Computed values

## Ni16V6Si7 G-phase
r²SCAN + SOC results
orbital moments (spins along c, V): -0.015 μB
orbital moments (spins along a, V): -0.015 μB

## ScRh2Pt intermetallic (P4/mmm)
r²SCAN results
nearest neighbours (Rh–Pt): 2.77 Å
nearest neighbours (Sc–Rh): 2.77 Å

## C14H15O22S4Sc3 (P-1)
r²SCAN+rVV10 shifted to the HSE06 gap results
refractive index at 589 nm (at 26° from a): 1.61
refractive index at 589 nm (at 41° from b): 1.84
refractive index at 589 nm (at 38° from c): 1.88

## UTaO5 (P2221)
HSE06 results
computed least direct gap: 3.18 eV

## MnNiP2 (Pmn21)
r²SCAN results
field gradient Vzz (Mn): 2.68 ×10²¹ V/m²
field gradient's asymmetry (Mn): 0.93
quadrupole coupling size (Mn): 21.4 MHz
highest NQR line (Mn): 5.73 MHz
field gradient Vzz (Ni): -1.53 ×10²¹ V/m²
field gradient's asymmetry (Ni): 0.29

## Fe4Co8GaSi3 (R-3m)
r²SCAN results
shear modulus: 120 GPa
Young's modulus: 306 GPa
Poisson ratio: 0.28
density: 7.96 g/cm³
hydrostatic bulk modulus: 228 GPa
universal anisotropy index: 0.60

## Ba6Te3Se2S (C2/m)
r²SCAN+rVV10 results
nearest neighbours (Ba–S): 3.27 Å
nearest neighbours (Ba–Se): 3.32 Å
nearest neighbours (Ba–Te): 3.45 Å

## V2TaSe2S4 (P3m1)
r²SCAN+rVV10 results
electrons per atom (filled shells, Ta 5d): 4.0
electrons per atom (filled shells, V 3d): 3.7
band centre from the Fermi level (filled shells, V 3d): -2.71 eV
electrons per atom (filled shells, Se 4p): 4.3
band centre from the Fermi level (filled shells, Se 4p): -3.07 eV
electrons per atom (filled shells, S 3p): 4.4

## RbTlMn2Br8 (P-3)
r²SCAN+U+rVV10 shifted to the HSE06 gap results
refractive index at long wavelengths: 2.05
electronic permittivity: 4.21
refractive index at 589 nm: 2.39
birefringence at long wavelengths: 0.073
birefringence at 589 nm: 0.584
onset of direct absorption at 1 per μm: 1.85 eV

## francium uranium bromide FrUBr6 (R-3m)
HSE06 results
computed band gap: 2.74 eV

## Ta8Nb5 (P-1)
r²SCAN results
states at the Fermi level per eV per atom of its element (Ta 5d): 1.06
states at the Fermi level per eV per atom of its element (Nb 4d): 1.04

## yttrium copper silicide Y2CuSi (P2_1/m)
r²SCAN results
computed band gap: 0.00 eV

## HfCoRuGa intermetallic (F-43m)
r²SCAN results
electrons per atom (filled shells, Ga 4s): 1.1
band centre from the Fermi level (filled shells, Ga 4s): -7.66 eV
electrons per atom (filled shells, Ga 4p): 2.4
band centre from the Fermi level (filled shells, Ga 4p): -3.80 eV

## Co2PdPt4Cu intermetallic (P4mm)
r²SCAN results
sizes of spin moments (with spin-orbit coupling, Co): 2.22 μB
sizes of spin moments (with spin-orbit coupling, Pd): 0.15 μB
net spin moment (with spin-orbit coupling): 5.50 μB per formula unit

## Ca2Au4Zn3In (P-4m2)
r²SCAN results
electrons per atom (filled shells, Au 5d): 9.8
band centre from the Fermi level (filled shells, Au 5d): -4.88 eV
electrons per atom (filled shells, Zn 3d): 10
band centre from the Fermi level (filled shells, Zn 3d): -7.56 eV
electrons per atom (filled shells, In 5s): 1.6
band centre from the Fermi level (filled shells, In 5s): -5.66 eV

## Fe5RhPt4 intermetallic (Pmmm)
r²SCAN results
elastic constant (C44): 127 GPa
elastic constant (C55): 58.3 GPa
elastic constant (C66): 126 GPa